Calculated properties

r2SCAN with the gap of HSE06, with independent particles predicts that K8Ba4Y4Se11SI3Br in P2_1/m has a film extinction coefficient at 193 nm of 1.19 and a 193 nm refractive index (RI) of the film of 2.28.
r2SCAN meta-GGA gives the HfAl4C4(10-11) surface in P6_3mc (remark: may be polar) a specific surface energy of 2.19 J m-2.
r2SCAN+rVV10 gives CuMn2P2N5 in Cmc2_1 a largest atomic magnetic moment of 3.78 μ_B, a magnetic polarization J of 0.00 T and an energetic preference for ferromagnetism over the lowest-lying alternative ordering of -235 meV per magnetic atom.
HSE06 hybrid DFT predicts that Ge2W2Mo3N4Te6S2 in P3 has a net magnetization of 0.00 Bohr magnetons per atom.
r2SCAN meta-GGA predicts that γ-ZrNiH3 has a net magnetization of 0.00 Bohr magnetons per atom.
HSE06 hybrid DFT gives ZnTcO3 in R3c (temperature: 300) a fractional four-phonon scattering rate Γ4/Γ_tot of heat-carrying phonons at 300 K from the HSE06 Boltzmann transport equation (BTE) of 25.5 % and a phonon mean free path at 50% cumulative lattice thermal conductivity at 300 K (BTE, HSE06) of 19.9 nm.
r2SCAN meta-GGA gives SrOs2O6 in P-31m a mean atomic volume of 14.0 Å3/atom.
r2SCAN+rVV10 predicts that the (210) surface of NiSnSe in P213 (no spin) has a specific surface energy of 0.92 J m-2.
r2SCAN meta-GGA predicts that Heusler Fe2TiSn in Fm-3m has a bulk modulus of 132 GPa.
r2SCAN meta-GGA predicts that Sr3IrO6 in P2_1/c has a bulk modulus of 115 GPa.
r2SCAN meta-GGA predicts that TiMoN2 in Pmmn has a current spin polarization (I_maj − I_min)/(I_maj + I_min) of 0.00 %, a minimum plasma frequency over all directions of 2.16 eV, a highest Drude plasma frequency along any direction of 2.38 eV, a ρλ product of 33.6 10⁻¹⁶ Ω m², a minimum ρλ over the transport axes of 30.3 10⁻¹⁶ Ω m² and a ρλ along the worst axis of 39.3 10⁻¹⁶ Ω m².
HSE06 with spin-orbit coupling where it matters, at 300 K predicts that HgGaF5 in C2/c (carriers: electrons) has a m*_DOS,e (HSE06) of 0.48 m0.
r2SCAN+rVV10 gives LiZr2RhIrCuSn2 in R3m a κph,a (300 K, r2SCAN BTE) of 1.15 W/(m·K), a component of the lattice thermal conductivity tensor along b at 300 K (DFT-r2SCAN, BTE) of 1.15 W/(m·K), a κL,c(300 K) from DFT (r2SCAN) + phonon BTE of 0.92 W/(m·K), a thermal-conductivity-weighted median phonon mean free path at 300 K from r2SCAN BTE calculations of 5.6 nm, a κL (avg., isotopically pure, 300 K, r2SCAN-BTE) of 1.08 W/(m·K) and a r2SCAN BTE 4ph share of heat-carrying phonon scattering at T = 300 K of 27.5 %.
r2SCAN+rVV10 predicts that the CaSb2S4(101) surface in C2/m has a specific surface energy of 0.26 J m-2.
r2SCAN meta-GGA gives LuYCo4 in Immm a net magnetization of 0.00 Bohr magnetons per atom.
a learned potential, quasi-harmonic to first order, on a structure that the potential relaxed and DFT didn't gives NaBiNiO4 in Pmc2_1 an orientationally averaged coefficient of linear thermal expansion α at 300 K from a machine-learned interatomic potential of 11.7 10⁻⁶/K, a MLIP-predicted mean CLTE, 300 K to 1000 K of 13.3 10⁻⁶/K, a Grüneisen parameter γ at 300 K (MLIP) of 1.41, a constant-volume temperature derivative of pressure at 300 K from a machine-learned force field of 4.03 MPa/K, an αa(300 K) from a machine-learned interatomic potential of 10.1 10⁻⁶/K and an αb (300 K, MLIP) of 9.8 10⁻⁶/K.
r2SCAN+U gives the (110) surface of BaV4O11 in Cmc21 an IP of 8.57 eV.
r2SCAN meta-GGA predicts that ScCuAl4 in P4/mmm has a mean atomic volume of 15.7 Å3/atom.
r2SCAN+rVV10 gives Th2Te3 in Pnma a current spin polarization (I_maj − I_min)/(I_maj + I_min) of 0.00 %, an rms Fermi velocity of 1.82 10⁵ m/s, a minimum plasma frequency over all directions of 0.93 eV, a ρλ product of 74.2 10⁻¹⁶ Ω m², a minimum ρλ over the transport axes of 46.9 10⁻¹⁶ Ω m² and a ρλ along the worst axis of 127.0 10⁻¹⁶ Ω m².
optB86b-vdW gives diyttrium tritelluride in P4_2/mmc a mean atomic volume of 30.7 Å3/atom.
r2SCAN meta-GGA predicts that Sn3S4 in Pm-3m has a calculated VBM–CBM gap of 0.00 eV.
r2SCAN+rVV10 predicts that CsScO2 in Pbca has a ΔHf of -2.97 eV atom⁻¹.
HSE06 hybrid DFT predicts that SrRu2H6 in Pnma has a calculated min. direct gap of 1.86 eV and a ρ of 6.24 g/cm3.
r2SCAN meta-GGA predicts that Cs2Cd3Te4 in Ibam has a ΔHf of -0.89 eV atom⁻¹.
r2SCAN, for the best-conducting or the mean polarisation predicts that Ca4InPb3 in Im-3m has a lowest plasmon energy (best-conducting or mean polarization) of 11.93 eV.
HSE06 hybrid DFT predicts that ZrSnSi2Se6 in Pc has a calculated min. direct gap of 1.78 eV.
Slack's formula on r2SCAN's elastic constants gives Be6Al6C3Se5S4 in P-4m2 a lattice thermal conductivity at 300 K from the Slack model of 10.7 W/(m·K).
r2SCAN meta-GGA gives Mn3ScO6 in P-1 a ΔHf of -2.51 eV atom⁻¹.
HSE06 hybrid DFT gives Ca3Mg6SnGeSi3 in P6_3 a calculated VBM–CBM gap of 0.39 eV.
r2SCAN+rVV10 gives Li8Cu3HgGe4 in P-43m a net magnetization of 0.00 Bohr magnetons per atom.
r2SCAN+U gives Ag2CoFeO4 in R-3m a shear modulus μ of 49 GPa and an elastic modulus of 135 GPa.
Boltzmann equation in PET-MAD, on a structure that the potential relaxed and DFT didn't predicts that Mg4Zr15O34 in P-1 (temperature: 300) has a MLIP-BTE average phonon linewidth normalized by frequency at 300 K of 8.08 %.